DFT results

crystal & symmetry & method & phonon-limited in-plane resistivity ρab at room temperature [μΩ-cm] & 300 K lattice-scattering resistivity along c [μΩ-cm] & electron-phonon interaction constant lambda & electron mean free path at room temperature [nm] \\
\hline
BaRuCoAs2 & I-4m2 & DFT-r2SCAN & 30.09 & 74.99 & 0.343 & 6.436 \\